DFT results

## B_Si at the a-Ti0.33Si0.67/Si contact (plane 5, site 4, 4 Si neighbours, sample 4)
HSE06 + SOC results
E_seg (bulk → site): -0.18 eV
change in electron Schottky barrier height: 1.29 eV

## substitutional Sn on Si site 3 (4 Ti and 2 Si neighbors) in layer 1 of the a-Ti0.50Si0.50/Si interface (sample 7)
r2SCAN (VASP, unrelaxed, k points: 4, spin orbit: False) results
E_seg (bulk → site): -0.18 eV
change in electron Schottky barrier height: -0.016 eV

## boron dopant replacing germanium at site 6 of plane 1, next to 1 Ti, 1 Ge and 2 Si atoms, in an amorphous Ti0.50(Si,Ge)0.50 contact to Si0.5Ge0.5 (wide sample 6)
r2SCAN (our DFT code, on VASP's structure, k points: 3) results
E_seg (bulk → site): 0.24 eV
change in electron Schottky barrier height: 0.072 eV

## substitutional Sn on Si site 1 (3 Ge and 1 Si neighbors) in layer 3 of the a-Ti0.33(Si,Ge)0.67/Si0.5Ge0.5 interface (sample 4)
HSE06 + SOC results
E_seg (bulk → site): 0.03 eV
change in electron Schottky barrier height: 0.013 eV

## As_Si in the film at the a-Ti0.50Si0.50/Si interface (sample 6, site 13, neighbors: 6 Ti, 2 Si)
HSE06 (VASP, unrelaxed, k points: 2) results
E_seg (bulk → site): -0.8 eV
change in electron Schottky barrier height: -0.011 eV

## substitutional In on Si site 3 (4 Ti and 3 Si neighbors) in layer 1 of the a-Ti0.50Si0.50/Si interface (sample 3)
HSE06 + SOC results
E_seg (bulk → site): -1.39 eV
change in electron Schottky barrier height: 0.139 eV

## Sb_Si at the a-Ti0.50Si0.50/Si contact (plane 3, site 1, 4 Si neighbours, sample 17)
r2SCAN (VASP, unrelaxed, cells: 4, spin orbit: False) results
E_seg (bulk → site): -0.34 eV
change in electron Schottky barrier height: -0.512 eV

## Si0.5Ge0.5 contacted by amorphous Ti0.50(Si,Ge)0.50 (wide sample 3) with the Si atom at site 3 of plane 5 (first neighbours: 1 Ge, 3 Si) replaced by Se
HSE06 + SOC results
E_seg (bulk → site): -0.82 eV
change in electron Schottky barrier height: -0.716 eV

## Al_Si at the a-Ti0.50Si0.50/Si contact (plane 3, site 1, 4 Si neighbours, sample 2)
HSE06 + SOC results
E_seg (bulk → site): -1.35 eV
change in electron Schottky barrier height: 0.280 eV

## substitutional P on Si site 1 (1 Ti and 4 Si neighbors) in layer 2 of the a-Ti0.50Si0.50/Si interface (sample 7)
r2SCAN (VASP, relaxed) results
E_seg (bulk → site): -0.36 eV
change in electron Schottky barrier height: -0.190 eV
excess volume introduced by the dopant: -2.27 Å^3

## S_Si in the film at the a-Ti0.50Si0.50/Si interface (sample 1, site 1, neighbors: 4 Ti, 1 Si)
r2SCAN (VASP, relaxed, force limit: 0.015, k points: 4) results
E_seg (bulk → site): -2.67 eV
change in electron Schottky barrier height: 0.046 eV
excess volume introduced by the dopant: -0.818 Å^3

## B for Si in plane 2 (site 1, with 4 Si as neighbours) at a contact of amorphous Ni0.50Si0.50 on Si, sample 3
HSE06 + SOC results
E_seg (bulk → site): -0.35 eV
change in electron Schottky barrier height: 0.413 eV

## Si0.5Ge0.5 contacted by amorphous Ti0.50(Si,Ge)0.50 (wide sample 3) with the Si atom at site 3 of plane 5 (first neighbours: 1 Ge, 3 Si) replaced by S
HSE06 + SOC results
E_seg (bulk → site): -0.87 eV
change in electron Schottky barrier height: -0.673 eV

## a-Ti0.50(Si,Ge)0.50/Si0.5Ge0.5 contact sample 17 with interstitial As in the film (site 3, neighbors: 3 Ti, 2 Ge, 2 Si)
r2SCAN (VASP, unrelaxed, k points: 2) results
E_seg (bulk → site): 0.21 eV
change in electron Schottky barrier height: 0.003 eV

## Sb for Si in the film (site 1, with 4 Ti and 3 Ge as neighbours) at a contact of amorphous Ti0.62(Si,Ge)0.38 on Si0.5Ge0.5, sample 3
HSE06 + SOC results
E_seg (bulk → site): -0.77 eV
change in electron Schottky barrier height: -0.059 eV

## Se_Si at the a-Ti0.50Si0.50/Si contact (plane 3, site 2, 4 Si neighbours, sample 21)
HSE06 + SOC results
E_seg (bulk → site): -1.51 eV
change in electron Schottky barrier height: -0.624 eV